DFT results

| crystal | theory | remark | bond dissociation energy D_0 [eV] |
|---|---|---|---|
| vapor-phase Al(O2CH)2 splitting into neutral Al(O2CH) and O2CH fragments | CCSD(T)//ωB97X-D3(BJ) | not checked against measurements | 3.98 |
| reaction RuF2(CO)2(g) → RuF(CO)2(g) + F(g) | PBE0-D3(BJ)//ωB97X-D3(BJ) | not checked against measurements; a ground state's spin is unsure | 3.20 |
| reaction POCl(g) → PCl(g) + O(g) | CCSD(T)//ωB97X-D3(BJ) | not checked against measurements | 6.49 |
| gas-phase dissociation Se(OEt)2 → Se(OEt) + OEt | r2SCAN-D4//ωB97X-D3(BJ) | not checked against measurements; a structure keeps a stray imaginary mode | 2.22 |